Relaxed structures from a DFT study of one Pb atom on free-standing monolayer h-BN with a six-atom hole (one ring)

They can include metastable forms and reference structures, such as a clean host or a free molecule. Learned potentials proposed many of the starting structures, and made any amorphous part.

A slab (B33N33Pb), relaxed in r2SCAN+rVV10:
67
Lattice="14.9964 0 0 -7.4982 12.9873 0 0 0 14" pbc="T T F"
N -4.962 11.494 6.739
N 8.72 0.698 6.822
N 11.202 0.683 6.758
B 9.934 1.432 6.795
B 12.168 1.604 6.757
N 9.967 2.875 6.814
N 12.483 2.901 6.77
B -1.178 3.571 6.828
B 11.2 3.625 6.804
N 11.229 5.043 6.833
B -2.492 5.747 6.84
N -2.499 7.186 6.839
B -3.743 7.906 6.839
B -1.242 7.904 6.843
N -3.735 9.341 6.805
N -1.242 9.346 6.816
B -4.969 10.084 6.816
B -2.485 10.064 6.795
B 0.007 10.067 6.837
N -2.484 11.508 6.802
N 0.001 11.515 6.829
N 2.491 11.518 6.838
N 5.027 11.572 6.846
B -3.744 12.205 6.815
B -1.245 12.233 6.833
B 1.25 12.229 6.827
B 3.792 12.178 6.812
N 3.742 0.673 6.943
N 6.236 0.694 6.871
B 4.993 1.416 6.933
B 7.474 1.422 6.864
N -0.035 2.804 6.861
N 7.474 2.867 6.901
B 8.713 3.599 6.873
N -1.256 5.027 6.854
N 8.727 5.038 6.904
B -0.001 5.738 6.903
B 9.978 5.761 6.871
N 0.001 7.185 6.886
N 9.99 7.197 6.877
B 1.25 7.908 6.914
B 8.743 7.913 6.935
N 1.251 9.35 6.879
N 8.761 9.367 6.944
B 2.504 10.076 6.891
N 4.977 2.855 6.989
B 1.155 3.526 6.964
B 3.719 3.571 7.026
B 6.223 3.589 6.962
N 1.236 5.004 6.968
N 3.733 5.015 7.024
N 6.231 5.032 6.991
B 2.475 5.736 6.995
B 4.978 5.755 7.015
B 7.476 5.76 6.963
N 2.498 7.187 6.974
N 4.997 7.204 7.02
N 7.489 7.207 6.989
B 3.743 7.933 6.99
B 6.24 7.938 7.022
N 3.757 9.372 6.957
N 6.265 9.401 7.046
B 4.997 10.181 6.952
B 2.549 1.42 7.064
N 2.464 2.817 7.053
B 7.518 10.027 7.061
Pb -6.803 12.557 7.261

A slab (B33N33Pb), relaxed in r2SCAN+rVV10:
67
Lattice="14.9964 0 0 -7.4982 12.9873 0 0 0 14" pbc="T T F"
N 3.747 0.716 6.941
N 6.247 0.721 6.93
N 8.745 0.721 6.927
N 11.246 0.714 6.935
B 5.01 1.445 6.937
B 7.496 1.44 6.93
B 9.982 1.444 6.931
N 0 2.832 6.897
N 2.493 2.892 6.94
N 4.997 2.887 6.941
N 7.497 2.886 6.934
N 9.997 2.886 6.933
N 12.503 2.891 6.935
B -1.187 3.576 6.915
B 1.187 3.578 6.919
B 3.755 3.62 6.94
B 6.249 3.609 6.938
B 8.744 3.609 6.933
B 11.239 3.62 6.93
N -1.247 5.041 6.92
N 1.244 5.042 6.925
N 3.747 5.053 6.937
N 6.247 5.051 6.938
N 8.747 5.051 6.933
N 11.246 5.053 6.926
B -2.489 5.769 6.924
B -0.002 5.769 6.921
B 2.486 5.77 6.932
B 4.994 5.774 6.938
B 7.497 5.77 6.936
B 9.999 5.774 6.929
N -2.502 7.216 6.924
N -0.002 7.216 6.922
N 2.497 7.216 6.932
N 4.995 7.215 6.936
N 7.496 7.215 6.938
N 9.997 7.216 6.928
B -3.749 7.95 6.924
B -1.25 7.939 6.921
B 1.245 7.939 6.925
B 3.744 7.949 6.931
B 6.24 7.924 6.937
B 8.752 7.925 6.934
N -3.759 9.39 6.921
N -1.253 9.381 6.92
N 1.247 9.381 6.922
N 3.753 9.388 6.924
N 6.239 9.381 6.937
N 8.751 9.384 6.937
B -2.506 10.105 6.92
B -0.003 10.1 6.922
B 2.501 10.104 6.92
B -4.998 10.171 6.92
B 4.993 10.169 6.917
N -2.514 11.547 6.922
N -0.003 11.545 6.924
N 2.508 11.546 6.92
N -5.052 11.574 6.907
N 5.046 11.57 6.896
B -3.81 12.23 6.921
B 3.807 12.226 6.915
B -1.261 12.258 6.926
B 1.257 12.257 6.924
B 2.62 1.517 6.955
B 12.366 1.518 6.953
B 7.494 9.959 6.952
Pb -7.452 12.961 7.104

A slab (B33N33Pb), relaxed in r2SCAN+rVV10:
67
Lattice="14.9964 0 0 -7.4982 12.9873 0 0 0 14" pbc="T T F"
Pb -6.795 12.581 6.744
B 2.557 1.443 6.941
B 7.527 10.05 6.941
N 2.473 2.841 6.956
N 4.986 2.878 7.013
B 1.165 3.549 7.045
B 3.729 3.594 6.98
B 6.232 3.612 7.039
N 1.245 5.027 7.031
N 3.742 5.038 6.98
N 6.24 5.055 7.013
B 2.484 5.759 7.002
B 4.987 5.778 6.988
B 7.486 5.783 7.04
N 2.507 7.21 7.014
N 5.006 7.227 6.98
N 7.499 7.229 7.014
B 3.753 7.955 7.002
B 6.25 7.96 6.981
N 3.767 9.395 7.03
N 6.274 9.424 6.956
B 5.006 10.203 7.044
N 3.751 0.696 7.055
N 6.245 0.717 7.113
B 5.002 1.439 7.062
B 7.483 1.445 7.123
N 7.483 2.89 7.095
B 8.722 3.622 7.124
N -1.247 5.05 7.142
N 8.736 5.061 7.096
B 0.008 5.761 7.087
B 9.988 5.783 7.125
N -2.489 7.209 7.14
N 0.01 7.208 7.09
N 9.999 7.219 7.116
B -3.734 7.928 7.144
B -1.233 7.927 7.129
B 1.259 7.931 7.062
B 8.753 7.935 7.064
N -1.232 9.369 7.149
N 1.26 9.373 7.089
N 8.77 9.39 7.056
B 0.017 10.091 7.128
B 2.513 10.099 7.086
N 0.01 11.538 7.137
N 2.501 11.541 7.139
B -1.235 12.255 7.142
B 1.26 12.252 7.148
N 8.73 0.721 7.16
N 11.212 0.706 7.239
B 9.944 1.454 7.197
B 12.178 1.627 7.249
N -0.025 2.828 7.154
N 9.977 2.898 7.184
N 12.492 2.924 7.241
B -1.168 3.594 7.18
B 11.21 3.648 7.198
N 11.238 5.066 7.163
B -2.483 5.77 7.15
N -3.726 9.364 7.176
B -4.959 10.107 7.175
B -2.476 10.087 7.178
N -2.474 11.531 7.175
N 5.037 11.594 7.152
B -3.735 12.228 7.174
B 3.801 12.201 7.178
N -4.952 11.517 7.256
